Computed values

formula & symmetry & system & method & largest lasting moment of a d shell in the paramagnet [μB] & largest instantaneous moment of a d shell [μB] & mass enhancement of the quasiparticles \\
\hline
Hf$_2$VPt & P4/mmm, tetragonal & (110)-oriented surface, thickness t = 4.6 Å & PBEsol+DMFT & 0.608 & 2.023 & 1.305 \\